Compound  System  Theory  Remark  Average overall EPR linewidth (standard deviation) from In, Ga and H hyperfine interactions for 26 sites [mT]  Second-moment width √M_2 of the whole EPR spectrum from In, Ga and H hyperfine couplings (lowest of 26 sites) [mT]  Greatest overall electron spin resonance rms line width due to In, Ga and H hyperfine structure among 26 sites [mT]  Standard deviation (1σ) across 26 sites of the overall rms ESR linewidth from In, Ga and H hyperfine coupling [mT]
a-InGaZnO₄ obtained at a quenching rate of 270 K ps⁻¹  O vacancy (charge +1)  DFT (r2SCAN)  not checked against measurements; a learned potential made the glass; such forms are almost never the stable ones; some sites may ionize in a larger cell; some sites aren't minima in HSE06; some sites ionize in HSE06  191.0  11.6  524.8  148.7